DFT results

| crystal | case | method | remark | result |
|---|---|---|---|---|
| O vacancy near the amorphous SiO₂/amorphous InGaZnO₄ interface | at a depth of 5.6 Å in amorphous SiO₂ from interface 1, 2-fold coordinated by Si | HSE06 | one site in one model | net spin moment of the cell at charge +1 1 μB; shortest Si–Si internuclear distance across the vacancy with defect charge q = +1 4.19 angstrom; highest Hirshfeld atomic spin density, on Si, q = +1 0.71 μB |
| O on an inner site of N in free-standing monolayer WSi2N4 | - | HSE06 | such sites, shapes and spins missed their lab check | spin magnetic moment per supercell, charge state -1 0.0 μB; shortest O–W bond length, charge state -1 2.03 angstrom; Bader net charge on oxygen in charge state -1 -1.15 e |
| O vacancy near the amorphous ZrO₂/amorphous Al₂O₃ interface | at a depth of 3.1 Å in amorphous Al₂O₃ from interface 2, 3-fold coordinated by Al | HSE06 | one site in one model | net spin moment of the cell at charge 0 0.00 μB; shortest Al–Al internuclear distance across the vacancy with defect charge q = 0 2.77 angstrom |
| Al adatom on free-standing monolayer 2H-MoTe₂ | - | HSE06 | may be a broken-symmetry spin state; such sites, shapes and spins missed their lab check | spin magnetic moment per supercell, charge state 0 1 μB |
| SiO₂ on Si(001) | Si dangling bond (backed by three Si, a model of the Pb1 centre) with added S near the interface, depth in Si = 0.7 Å, relative to interface 2 | HSE06 | one site in one model; the passivant also bonds to other atoms | net spin moment of the cell at charge 0 1 μB; nearest-neighbor distance of the S atom, to Si, charge state 0 2.08 angstrom; intrinsic atomic orbital (IAO) partial charge of S in charge state 0 -0.36 e; highest Hirshfeld atomic spin density, on S, q = 0 0.31 μB |
| vacant N site near the interface of Si₃N₄ on both polar faces of GaN | interface 1 between GaN (Ga face, (0001)) and amorphous Si₃N₄, 3.4 Å into the Si₃N₄, 3 Si nearest neighbours | HSE06 | one site in one model | net spin moment of the cell at charge +1 0.00 μB; shortest Si–Si internuclear distance across the vacancy with defect charge q = +1 2.70 angstrom |
| single S vacancy in a freestanding 1T-ZrS₂ monolayer | - | HSE06 | such sites, shapes and spins missed their lab check | spin magnetic moment per supercell, charge state +2 0.0 μB |
| interstitial carbon within the layer of free-standing single-layer 1T-SnS₂ | - | HSE06 | the same atoms are lower as another defect; such sites, shapes and spins missed their lab check | spin magnetic moment per supercell, charge state 0 0.0 μB; shortest C–S bond length, charge state 0 1.75 angstrom; Bader net charge on carbon in charge state 0 -0.79 e; spin magnetic moment per supercell, charge state -1 1 μB; shortest C–S bond length, charge state -1 1.75 angstrom; Bader net charge on carbon in charge state -1 -0.79 e |